Simulation summary

Within HSE, ordered CsUHf0.5Ti0.5Te5 [P2/m] (remark: doubtful: it includes the strain energy of another functional's geometry) is found to have an alloy formation enthalpy from the Pmma parent compounds CsUTiTe5 and CsUHfTe5 of -1.672 meV/atom.